Ba3OS2 (P-3m1), neutral S interstitial, 24-atom cell
functional: DD-r²SCANH
calculated widest gap in the density of states around EF: 3.668 eV
calculated highest occupied to lowest unoccupied eigenvalue gap: 3.668 eV

Ga3PtY3 (P-1), Pt(Ga)^{0} center (next to 1 Ga and 3 Pt), pure-element reservoirs, 28-atom supercell
functional: hybrid DFT (HSE06)
remark: doubtful: it includes the strain energy of another functional's geometry
defect formation enthalpy ΔHf: -0.3 eV

RbKN6 (I422)
functional: rSCAN
remark: doubtful: it includes the strain energy of another functional's geometry
excess enthalpy over a mechanical mixture of I4/mcm KN3 and I4/mcm RbN3: 5.098 meV atom⁻¹

orthorhombic perovskite ZrCaO3, As(O) center (4-fold site), 1-in-24 replacement
functional: DFT (PBEsol)
total magnetization of the cell: 1 μ_B
largest single-site spin moment (m_max): 0.325 μ_B

AlRh3 (Pmmn)
functional: r²SCAN-L
average DOS within approximately ±0.4 eV of the Fermi level: 0.975 states/eV per atom

Al4GaBN6 (P3), V(B)^{0} center, cell size N_atoms = 72
functional: hybrid DFT (HSE06)
average displacement of first-nearest-neighbor atoms away from the defect site: 0.253 Å
largest host-atom relaxation distance: 0.272 Å

(010) AlGa4P3Sb2 surface (Cm), slab thickness = 4.0 Å
functional: DFT (r2SCAN)
ionization energy: 5.5 eV

Ni5InP (P4/mmm), Ag substituting for Ni (12-fold site), 1 in 20
functional: SOGGA
substitution energy E_sub: 0.8 eV